Simulation summary

* V_OH defect (one H inside an O vacancy) in a-In-Ga-Zn-O with In:Ga:Zn = 2:1:2, +1 charge state, H coordinated to two Zn (1.72, 1.72 Å) and one In (2.34 Å), nearest O 2.64 Å from H: DFT-r2SCAN (remark: a learned potential made the glass; this method's wavenumbers just missed their lab check) highest harmonic wavenumber of H 1352 cm-1, Bader atomic charge of H -0.47 e
* NiH(tmeda)Cl adsorbed on Ni(111), tmeda: tetramethylethylenediamine: r²SCAN+rVV10//rev-vdW-DF2 (remark: the same calculation in rev-vdW-DF2 missed its lab check; some starts fell apart, so it may be short-lived) formation energy relative to Ni(s), CH4(g), NH3(g), HCl(g) and H2(g) 2.71 eV
* gas-phase reaction [LiH]2 → 2 LiH: a collision-limit estimate on PBE0-D3(BJ) (remark: not checked against measurements) log10 of the upper-bound first-order rate constant (s⁻¹) in the high-pressure limit at 200 °C -5.6, log10 of the upper-bound first-order rate constant (s⁻¹) in the high-pressure limit at 300 °C -1.8, log10 of the upper-bound first-order rate constant (s⁻¹) in the high-pressure limit at 400 °C 0.9
* a-Al2O3 slab with 7.2 surface OH per nm², reaction [C2H5O]* + HfCl4 → Cl* + [C2H5O]HfCl3 at a full inhibitor layer of ethanol (bound by EtOH + OH* → C2H5O* + H2O; 5.4 per nm²), less one molecule per cell,, 1.11 nm² surface unit cell, gas-phase pressure of 10 Pa: transition-state theory on HSE06-D3(BJ)//r²SCAN+rVV10 (remark: not checked against measurements; from a constrained structure, not a true saddle; one patch of a glass that a learned potential made; the products lie above the transition state; the slab has a lower form; with estimated vibrations) log10[k(250 °C)/s⁻¹] for the adsorbed precursor state reacting 2.0
* amorphous phase of In-Ga-Zn-O with 1:1:4 cation stoichiometry, O atom (bonded to 1 Ga and 2 Zn; 3.94 Å from the defect) at interstitial H (charge +1; as a hydroxyl; nearest metals Zn at 2.3 Å, Ga at 2.4 Å, Ga at 2.7 Å, Zn at 2.8 Å and Zn at 3.2 Å): LAK on r²SCAN geometries (remark: such values missed their lab check; a learned potential made the glass; includes a lasting rearrangement of the glass) electric quadrupole coupling constant C_Q of the O-17 nucleus 3.72 MHz
* a free-standing (111) film of 5 cation layers cut from cubic P-43m HfO2, at -6% biaxial strain, bare, held to its symmetry: LDA on r²SCAN+rVV10 geometries (remark: not checked against measurements; includes the effect of the field from its faces' net charge; keeps its phase only while its symmetry is held) (E_slab − N·E_bulk)/(2A), with E_bulk at the same strain as the slab 0.873 J m-2, E_rel (ref. bulk m-phase, P21/c, at zero strain) 486.8 meV per cation
* gaseous ZrMe3, name: trimethylzirconium: ωB97M-V without VV10//ωB97X-D3(BJ) (remark: not checked against measurements) average static electronic dipole polarizability 14.9 Å3
* 3R-MoS2 [R3m], Ta on Mo's site, in the growth that favours it most, with chemical potentials relative to the elements of -3.19 eV for Ta and -2.54 eV for Mo: r²SCAN+rVV10 with HSE06 band edges (remark: not checked against measurements) defect formation energy of the -1 charge state for E_F at the valence band edge 0.20 eV, formation energy (E_F = E_g/2) -0.51 eV
* the gas-phase dissociative ionization e⁻ + IrMeCl → IrMe⁺ + Cl + 2 e⁻: CCSD(T)//ωB97X-D3(BJ) (remark: not checked against measurements; a ground state's spin is unsure) 0 K thermochemical threshold energy 11.60 eV
* N(CH3)2 adlayer on the Si-terminated NiSi2 (111) facet, A = 1.15 nm²: r²SCAN+rVV10//rev-vdW-DF2 (remark: not checked against measurements; the surface itself rearranges; a forced packing, past saturation) ΔE_f per adsorbate at θ = 6.9 nm⁻² (ref. CH4(g), NH3(g), H2(g)) 2.42 eV
* zinc-blende SiC, erbium incorporated on the silicon sublattice (Er_Si), N_defect = 1e20 cm^-3, charge state -1, free-carrier scattering omitted: r²SCAN + T-matrix and Boltzmann transport (remark: this method missed its lab check on dopants that give free carriers) phonon thermal conductivity at 300 K with the defect's mass mismatch but unchanged force constants 184 W/mK
* an adatom of Pt on free-standing monolayer arsenene (buckled honeycomb): rev-vdW-DF2 thermodynamically stable charge state with the Fermi level at mid-gap 0.00 e
* NiSi [Pnma], free-standing 0.84 nm thick (001) film, 12 atomic layers, both faces Si-terminated and cut 0.59 Å above the next Ni layer, with 5.9 Cl atoms/nm² adsorbed in an ordered layer on the top face, 300 K, current along [100]: RPBE on rescaled r²SCAN geometries (remark: not checked against measurements) width-normalized ballistic conductance at ΔE_F = -0.2 eV 4.18 G₀/nm, width-normalized ballistic conductance at ΔE_F = -0.1 eV 4.79 G₀/nm, width-normalized ballistic conductance at ΔE_F = +0.1 eV 3.88 G₀/nm, width-normalized ballistic conductance at ΔE_F = +0.2 eV 4.36 G₀/nm
* substitution of NH3 for H2O in aqueous [Mn(H2O)6]²⁺ to form [Mn(NH3)(H2O)5]²⁺: r²SCAN-D4/SMD//B3LYP-D4 with 12 explicit outer waters (remark: the same calculation in ωB97M-V/SMD missed its lab check; the method's mean absolute error on like measurements is 1.9 log units) log stability constant (log₁₀ K) at 25 °C 3.3
* α-cristobalite SiO2(101) with 4.9 single silanols per nm², intact adsorbed AlMe3, coverage 0.61 per nm²: r²SCAN on r²SCAN+rVV10 geometries change in vacuum level on adsorption (after minus before) 0.23 eV
* clean Cu(111), reaction pyrrole → C4H4N* + H* (by C-H scission), supercell area of 0.88 nm²: r²SCAN+rVV10 (remark: not checked against measurements) reaction energy with the products still adsorbed and the surface annealed, referenced to the separated reactants -0.45 eV
* the reaction Rh(EtCp)* → Rh* + (EtCp)* on Rh(211): harmonic transition-state theory on RPBE//rev-vdW-DF2 (remark: an earlier saddle may be higher) 200 °C forward rate constant, log10(k/s⁻¹) 5.7, 300 °C forward rate constant, log10(k/s⁻¹) 6.9, 400 °C forward rate constant, log10(k/s⁻¹) 7.8, log10 of the backward rate constant in site⁻¹ s⁻¹ at 300 °C and unit coverages 7.9
* a bilayer of α-In2Se3-type Ga2S3 (fourfold side down) on α-In2Se3-type Ga2S3 (fourfold side up) in AcBbA BcCaB stacking, sites lettered from the bottom, anions in capitals: HSE06 on r²SCAN+rVV10 geometries (remark: not checked against measurements) calculated E_g 2.64 eV
* the reaction SiN(CH3)2* + H* → HN(CH3)2* + Si* on Si-terminated Mo3Si(110): r²SCAN+rVV10//rev-vdW-DF2 (remark: the same calculation in rev-vdW-DF2 missed its lab check) E_a relative to separately adsorbed reactants 1.29 eV
* amorphous phase of In-Ga-Zn-O with 1:3:2 cation stoichiometry, Zn atom (bonded to 4 O; 2.48 Å from the defect) at an O vacancy holding two H (charge +2; as one H on metal and a hydroxyl; the missing O was bonded to 2 Ga and 1 Zn; nearest metals Ga at 1.7 Å, Zn at 1.9 Å, Ga at 2.5 Å, Ga at 3.1 Å and In at 3.5 Å): LAK on r²SCAN geometries (remark: such values missed their lab check; a learned potential made the glass) C_Q(⁶⁷Zn) -17.5 MHz
* Ru_n cluster (n = 3) adsorbed on a 1T-phase HfS2 monolayer, minimum-energy piled-up or vertical arrangement: r²SCAN+rVV10 (remark: the heaped form may be barely stable, or a saddle) shortest intracluster Ru–Ru distance 2.11 Å, nearest-neighbour distance to surface S 2.31 Å, total Bader charge of the cluster 0.34 e, net spin magnetization of the cluster by Hirshfeld partitioning 0.1 μB, energy to detach the cluster from the support with its shape held frozen (positive if bound) 4.06 eV
* Cl-covered Si(111), reaction P(SiH3)3(g) + Cl* → P(SiH3)2* + SiH3Cl(g) (exchange with a surface group; the two bonds swap partners) at a surface Si atom, 1.15 nm² cell: HSE06-D3(BJ)//r²SCAN+rVV10 (remark: not checked against measurements) pre-reaction adsorption energy (negative = energetically favorable) -0.44 eV, ΔE_rxn (separated reactants → separated products) 0.42 eV, energy of the adsorbed products relative to the separated reactants, prior to desorption 0.10 eV, desorption energy E_des of the gaseous product 0.32 eV
* polar orthorhombic (space group No. 29) HfO2 with Ca on 3.12% of cation sites, compensating V_O on 1.56% and uncompensated V_O on 1.56% of O sites, zero stress, one Hf31CaO62 special quasirandom structure (SQS): DFT-PBEsol (remark: not checked against measurements) calculated E_g (counting any defect levels) 1.59 eV
* gaseous Ti(O)H⁻, anion of: hydridooxotitanium: ωB97M-V//ωB97X-D3(BJ) ground-state multiplicity 3
* ScAl3 [Pm-3m], Pd dissolved, chemical potentials bounded by the elemental phases or spontaneous vacancy formation, competing compounds not considered: RPBE on r²SCAN geometries (remark: the same calculation in r2SCAN missed its lab check) activation energy for Al-vacancy-mediated diffusion at equilibrium under Al-rich conditions, referenced to the most stable site 2.60 eV, equilibrium activation energy Q for diffusion via Al vacancies in the Sc-rich limit, measured from its lowest-energy site 2.01 eV
* GaSb, germanium incorporated on the gallium sublattice (Ge_Ga), defect charge of +1: DFT-r2SCAN isotropic on-site force constant of Ge 9.1 eV/Å²
* low-density amorphous InGaZnO4 (4.75 g/cm³), O atom (bonded to 2 In and 2 Zn; 3.82 Å from the defect) at an O vacancy holding two H (charge +2; as one H on metal and a hydroxyl; the missing O was bonded to 1 In, 1 Ga and 1 Zn; nearest metals Ga at 1.8 Å, In at 2.1 Å, Zn at 2.6 Å, Ga at 3.1 Å and Zn at 3.8 Å): DFT-r2SCAN (remark: not checked against measurements; a learned potential made the glass; without the cell's charged background, about 0.2 eV higher per unit of positive charge; with the core hole its sign may differ) initial-state oxygen 1s core-electron binding energy minus its mean value in the film without defects 0.32 eV, O 1s BE shift (initial state only, same atom, defective minus pristine) 0.07 eV
* Ta [Im-3m], substitutional Si solute on the Ta site at a coherent (112) twin boundary, with an in-plane translation away from the ideal structure: PBEsol on r²SCAN geometries (remark: not checked against measurements) segregation energy at the site closest to the fault plane (negative = bound) -0.201 eV
* pristine Cu(111) compared to a-HfO2 with a surface OH density of 6.7 per nm², initial uptake of (cyclopentadienyl)tris(dimethylamido)hafnium after the inhibitor butanethiol (100 Pa; a layer with a one-molecule gap in each cell wherever it stays), precursor supplied at 10 Pa: transition-state theory on rev-vdW-DF2//r²SCAN+rVV10 (no better than guessing on published processes) (remark: this method missed its lab check on sticking probabilities; first steps on ideal surfaces, not a film's selectivity; one patch of a glass that a learned potential made; this approach missed its lab check on selectivity; uptake on Cu(111) is rough; uptake on HfO2 is rough) base-10 logarithm of the uptake rate on Cu(111) relative to HfO2 at 150 °C -26.3, base-10 logarithm of the uptake rate on Cu(111) relative to HfO2 at 250 °C -20.4
* Cd2PdSr [Cmcm], r2SCAN cell and atomic positions, with b > c > a: LAK + Boltzmann transport with a constant mean free path (remark: the same calculation in r2SCAN missed its lab check; the mean Hall coefficient's sign depends on the scattering that is assumed; so anisotropic that a polycrystal's value can lie far from the mean) ordinary low-field Hall coefficient R_H for B ∥ a at 295 K (negative for electrons) -1.01 ×10⁻¹⁰ m³/C, weak-field ordinary Hall coefficient at 295 K with the magnetic field along the b axis -0.623 ×10⁻¹⁰ m³/C, initial slope dρ_H/dB of the ordinary Hall resistivity at 295 K for B ∥ c (negative if electron-like) 1.39 ×10⁻¹⁰ m³/C, ordinary Hall coefficient R_0 in the weak-field limit at 295 K, averaged over directions (negative for electron-like carriers) -0.080 ×10⁻¹⁰ m³/C
* gaseous Ti(NHMe)4, name: tetrakis(methylamido)titanium: ωB97X-D3(BJ) zero point energy (ZPE) 5.861 eV
* CN adlayer on the Al-terminated RuAl (100) facet, A = 1.07 nm²: RPBE//rev-vdW-DF2 (remark: not checked against measurements; the surface itself rearranges; may be far too high, as forms that rebuild the surface were set aside) ΔE_f per adsorbate at θ = 10.2 nm⁻² (ref. CH4(g), NH3(g), H2(g)) 2.99 eV